DFT results

According to r2SCAN, Li₆CSe (#187) (P = 6 GPa) has an electronic density of states near the Fermi level (within about 0.2 eV) of 0.090 states/eV per atom. At the r2SCAN level, Pd₃Al (#221) shows an electronic density of states near the Fermi level (within about 0.2 eV) of 0.754 states/eV per atom and a Fermi velocity averaged over the Fermi surface of 3.669 10⁵ m/s. According to WC, ordered Hf₀.₂Ti₀.₈N (#87) (-4.5% biaxial strain parallel to (100), zero out-of-plane strain) has an electronic density of states near the Fermi level (within about 0.2 eV) of 0.392 states/eV per atom. At the PBEsol level, RbNbF₃ (#221) (P = 16 GPa) shows an electronic density of states near the Fermi level (within about 0.2 eV) of 0.955 states/eV per atom. According to optB88-vdW, GeSiCSn (P3m1) (-3% biaxial strain in the (0001) plane) has an electronic density of states near the Fermi level (within about 0.2 eV) of 0.063 states/eV per atom, a strain energy per atom of 25.97 meV/atom and an average in-plane stress (tensile positive) of -7.577 GPa. According to LDA, TlInAsBr (Fmmm) has an electronic density of states near the Fermi level (within about 0.2 eV) of 0.252 states/eV per atom. At the r2SCAN level, In2GaSb3 (P3m1) (remark: doubtful) shows an electronic density of states near the Fermi level (within about 0.2 eV) of 0.021 states/eV per atom. According to PBE, stannite copper nickel tin sulfide has an electronic density of states near the Fermi level (within about 0.2 eV) of 0.680 states/eV per atom, a spin polarisation near the Fermi level of -24.16 % and a largest local spin magnetic moment μ_spin of 0.581 μ_B. According to PBEsol, B2 NiTi has an electronic density of states near the Fermi level (within about 0.2 eV) of 1.387 states/eV per atom and a Fermi velocity averaged over the Fermi surface of 3.398 10⁵ m/s. At the PBEsol level, Mn2Fe2PtNi5 (P4mm) (-1% uniaxial strain along [001]) shows an electronic density of states near the Fermi level (within about 0.2 eV) of 1.009 states/eV per atom, a spin polarisation near the Fermi level of -45.73 % and a largest local spin magnetic moment μ_spin of 3.368 μ_B. At the LDA level, ThFe₂ (#227) (P = 9 GPa) shows an electronic density of states near the Fermi level (within about 0.2 eV) of 1.571 states/eV per atom, a spin polarisation near the Fermi level of -48.66 % and a largest local spin magnetic moment μ_spin of 1.436 μ_B. According to revPBE, AuCu3Sn4 (C2/m) has an electronic density of states near the Fermi level (within about 0.2 eV) of 0.316 states/eV per atom. At the PBEsol level, titanium monosilicide (#65) ((010) in-plane biaxial strain of +0.8%) shows an electronic density of states near the Fermi level (within about 0.2 eV) of 0.527 states/eV per atom, a strain energy per atom of 1.130 meV/atom and an average in-plane stress (tensile positive) of 1.747 GPa. According to SCAN, Ir₂PtNiSi₄ (#6) has an electronic density of states near the Fermi level (within about 0.2 eV) of 0.213 states/eV per atom. According to PBE, MgAg₄Sn (#216) (at the lattice parameters of MgCu₄Sn) (remark: doubtful) has an electronic density of states near the Fermi level (within about 0.2 eV) of 0.126 states/eV per atom. At the LDA level, Zr₂TiMoN₄ (#119) shows an electronic density of states near the Fermi level (within about 0.2 eV) of 0.562 states/eV per atom. At the PBEsol level, zirconium mononitride (#194) shows an electronic density of states near the Fermi level (within about 0.2 eV) of 0.349 states/eV per atom. At the PBE level, fcc molybdenum shows an electronic density of states near the Fermi level (within about 0.2 eV) of 1.272 states/eV per atom and a Fermi velocity averaged over the Fermi surface of 5.349 10⁵ m/s. At the PBE level, ordered In₀.₅Ga₀.₅N (#123) (P = 10 GPa) (remark: doubtful) shows an electronic density of states near the Fermi level (within about 0.2 eV) of 0.080 states/eV per atom. According to AM05, bismuth manganite (#160) has an electronic density of states near the Fermi level (within about 0.2 eV) of 0.132 states/eV per atom, a spin polarisation near the Fermi level of 99.86 % and a largest local spin magnetic moment μ_spin of 3.606 μ_B. In the lab, BiMnO3 (monoclinic perovskite, C2) shows an ordered moment of 3.2 μB (for Mn, 20 K, neutron powder diffraction). According to LDA, theta-tantalum mononitride (#187) (P = 3 GPa) has an electronic density of states near the Fermi level (within about 0.2 eV) of 0.037 states/eV per atom. At the PBEsol level, B2 YAu (#221) (at the lattice parameters of YZn) shows an electronic density of states near the Fermi level (within about 0.2 eV) of 0.611 states/eV per atom, a Fermi velocity averaged over the Fermi surface of 6.053 10⁵ m/s, a VRH shear modulus G of 37.72 GPa, an aggregate Young's modulus Y (VRH) of 101.2 GPa, a C11 of 149.9 GPa and a C12 of 85.31 GPa. At the PBEsol level, PbOsAs₂ (#160) (P = 4 GPa) shows an electronic density of states near the Fermi level (within about 0.2 eV) of 0.703 states/eV per atom and a Fermi velocity averaged over the Fermi surface of 4.388 10⁵ m/s. At the PBE level, Sn₃Si₂C₃ (#38) shows an electronic density of states near the Fermi level (within about 0.2 eV) of 0.371 states/eV per atom.